Calculated properties

At the r2SCAN level, K2Ni2O3 (potassium nickel oxide) in I4/mmm, #139 shows a ΔEf of -1.05 eV per atom. At the r²SCAN+U level, Li11Co7Mn2O20 (lithium cobalt manganese oxide) in P-1, #2 shows a ΔEf of -1.83 eV per atom. At the r2SCAN level, MgZr3Ga2 in Pmma shows a ΔEf of -0.47 eV per atom. According to r²SCAN+U, AgNbO3 in R-3 has a ΔEf of -2.17 eV per atom. According to r2SCAN, Sr2Cr2N5 (strontium chromium nitride) in C2/c, #15 has a ΔEf of -0.89 eV per atom. According to r²SCAN+U+rVV10, Mn3Fe2O6 in C2/m has a ΔEf of -1.80 eV per atom. According to r²SCAN+rVV10, WSeICl2 in Immm, #71 has a ΔEf of -0.76 eV per atom. At the r²SCAN+rVV10 level, TaMoTcTe6 in P1 shows a ΔEf of -0.36 eV per atom. According to PBE, Al4Si2C5 in R-3m, #166 has a ΔEf of -0.06 eV per atom. According to r2SCAN, RbBiF6 (rubidium bismuth fluoride) in R-3, #148 has a ΔEf of -2.40 eV per atom. At the r²SCAN+D4 level, SbCl3F6 in P2/c, #13 shows a ΔEf of -1.63 eV per atom. According to r2SCAN, Na2LaFe3O9 (sodium lanthanum iron oxide) in P-3m1, #164 has a ΔEf of -1.90 eV per atom. According to r²SCAN+U, MgTiMo2O6 in Imm2 has a ΔEf of -2.40 eV per atom. At the r²SCAN+U+rVV10 level, W2HI2Br3 in Ama2 shows a ΔEf of -0.25 eV per atom. According to r2SCAN, Sr2FeIrO6 (strontium iron iridium oxide) in P4/mmm, #123 has a ΔEf of -2.05 eV per atom. At the r2SCAN level, NaFe2Se2 in C2/m shows a ΔEf of -0.57 eV per atom. According to r2SCAN, LiZrPb in P63/mmc has a ΔEf of -0.36 eV per atom. At the r2SCAN level, Li8SnB in R-3m shows a ΔEf of 0.00 eV per atom. According to r²SCANh, Cd3BeS4 (cadmium beryllium sulfide) in I-42m, #121 has a ΔEf of -0.91 eV per atom. At the r2SCAN level, Cr2TiO6 (chromium titanium oxide) in P42/mnm, #136 shows a ΔEf of -2.52 eV per atom. At the HSE06 level, Nowotny–Juza LiZnP shows a ΔEf of -0.65 eV per atom. According to PBE, HoTi2B6 (holmium titanium boride) in P6/mmm, #191 has a ΔEf of -0.90 eV per atom. According to r²SCAN+rVV10, Pt2SnTe2 (platinum tin telluride) in P63/mmc, #194 has a ΔEf of -0.47 eV per atom. According to r²SCAN+rVV10, KSbSe2 in C2/c, #15 has a ΔEf of -0.81 eV per atom.